At the HSE06 on r²SCAN geometries level, an In atom (bonded to 5 O and 1 H; to 5 O without the defect; 2.07 Å from the defect) at interstitial H (charge -1; as H on metal; nearest metals In at 2.0 Å, In at 2.1 Å, In at 2.1 Å, In at 2.4 Å and In at 4.0 Å) in amorphous ternary oxide containing indium and gallium in a mole ratio of 3 to 1 (remark: such values missed their lab check, which had only other elements; a learned potential made the glass; usually not the lowest form at this charge) shows a ¹¹⁵In nuclear quadrupole coupling constant (C_Q) of -263 MHz.
According to LAK on r²SCAN geometries, a Ga atom (bonded to 4 O; 3.39 Å from the defect) at interstitial H (charge -1; as H on metal; nearest metals Zn at 1.6 Å, Zn at 1.8 Å, In at 2.6 Å, Ga at 3.1 Å and Ga at 3.4 Å) in In-Ga-Zn oxide (amorphous, 2:3:1 metal atomic ratio) (remark: such values missed their lab check; a learned potential made the glass; usually not the lowest form at this charge; includes a lasting rearrangement of the glass) has a ⁷¹Ga C_Q of 15.5 MHz.